DFT results

We ran PBE on tetragonal Sn₃Zn₃As₄ (tin zinc arsenide) [No. 111] (remark: doubtful) and found that its density of states within about 0.2 eV of the Fermi level is 0.245 states/eV per atom. We ran rev-vdW-DF2 on monoclinic Ti₂TaNbW₄ intermetallic [No. 10] (uniaxially strained by +1.5% along [100]) and found that its density of states within about 0.2 eV of the Fermi level is 1.134 states/eV per atom. When hexagonal CdSiSe₂ [No. 187] is calculated with LDA+SOC (remark: doubtful), the density of states within about 0.2 eV of the Fermi level is 0.085 states/eV per atom. We ran PBEsol on monoclinic ordered PdGe₀.₄Si₀.₆ [No. 12] and found that its density of states within about 0.2 eV of the Fermi level is 0.340 states/eV per atom.